First-principles data

[PBEsol ΔSCF on r2SCAN+rVV10 geometries] Ru(0001) surface with a 1/4 ML p(2×2) oxygen adlayer in hcp hollow sites, surface Ru atom (bonded to 9 Ru, and to O of the adsorbate; 1.2 Å below the adsorbate-free surface's top heavy atom) beside intact adsorbed benzaldehyde, coverage 0.99 per nm² (remark: its lab check passed, but had no case like this; a bond of the surface opens): Ru 3d5/2 BE (vs. E_F, one-point calibration to experiment) = 279.95 eV, Ru 3d5/2 core-level shift with respect to the substrate line = -0.04 eV
[PBEsol ΔSCF on r2SCAN+rVV10 geometries] bare RuAl (110) substrate, surface Ru atom (bonded to H, 6 Al and 4 Ru, and to Si of the adsorbate; 0.1 Å above the adsorbate-free surface's top heavy atom) beside reacted SiHCl3 (split into Cl2Si (on Ru), H (on Ru) and Cl (on Al and Ru)), coverage 1.00 per nm² (remark: its lab check passed, but had no case like this; its calibration, in a metal, may not carry over; other products may be lower): Ru 3d5/2 BE (vs. E_F, one-point calibration to experiment) = 278.93 eV